Calculated properties

formula & system & functional & remark & result \\
\hline
silicon–lanthanum neutral-atom pair in isolation & lowest electronic state found, head-on collision, by centre-of-mass energy & scalar-relativistic CCSD(T) & not checked against measurements & classical turning point at 100 eV 1.114 Å; classical turning point at 300 eV 0.814 Å \\
a-Al2O3 (7.2 F/nm²) & O atom (bonded to C, and to Al of the surface) of intact adsorbed HCOOH, coverage 0.90 per nm² & r2SCAN on r2SCAN+rVV10 geometries & one small patch, and a learned potential made the glass; the surface is metastable, as it has a lower form & Bader charge on O in the ground state -1.30 e; net Bader charge of the core-ionized oxygen atom, core-hole charge included -0.73 e; gain in QTAIM electron population of the adsorbate due to the core hole (exaggerates the charge transfer) 0.10 \\